First-principles data

* ZnB2CrO6 in R-3, neutral Cr vacancy, 40-atom cell: GGA-PBEsol electronic DOS in a window of about ±0.4 eV centered on the Fermi energy 0.318 states/eV per atom, spin polarization around the Fermi energy 77.35 %, net spin magnetic moment per cell 2 Bohr magnetons, maximum site-projected spin moment 1.090 Bohr magnetons
* tetragonal IrIn2 in No. 140, (101) face, 10.7 Å film: r²SCAN avg. NN distance rNN 2.679 Å, height difference between the highest and lowest nuclei in the film 9.559 Å, shortest interatomic distance 2.630 Å
* tetragonal TiNbCo4Ag2 in No. 115: GGA-PBEsol electronic DOS in a window of about ±0.4 eV centered on the Fermi energy 0.737 states/eV per atom, spin polarization around the Fermi energy -30.67 %, maximum site-projected spin moment 0.348 Bohr magnetons
* tetragonal Sc12TiIn3 in No. 123, Mg_In (site 1 of 2), 1 in 6: r²SCAN electronic DOS in a window of about ±0.4 eV centered on the Fermi energy 1.334 states/eV per atom
* tetragonal AgZnVO4 in No. 82: GGA-PBEsol electron effective mass m* 1.35 mₑ
* CaNiO3 in I4/mcm: HSE06 (remark: doubtful: it includes the strain energy of another functional's geometry) formation energy per atom -1.56 eV atom⁻¹
* Sc6Sn2Si in P-62m, (10-10) surface, 19.9 Å film: r²SCAN avg. NN distance rNN 2.873 Å, height difference between the highest and lowest nuclei in the film 18.15 Å, shortest interatomic distance 2.744 Å
* triclinic Cr3W3Os2S8 in No. 1: MACE-MPA-0 (machine-learned potential) B0 110 GPa
* monoclinic Hg7BiO8 in No. 8, far pair: optB88-vdW calculated widest DOS gap near the Fermi level EF 1.160 eV, calculated E_LUMO − E_HOMO 1.160 eV
* InGa3AlP5 in Cm, (010) surface, 5.9 Å film: MS-B86bl (remark: doubtful: it includes the strain energy of another functional's geometry) surface formation energy 0.77 J m-2
* tetragonal Mg5Hf3 in No. 123, (110) face, 11.0 Å film: WC workfunction 3.13 eV
* tetragonal Cs2HgSnTe4 in No. 121, (100) face, 4.5 Å film: r²SCAN E_vac − E_VBM 5.20 eV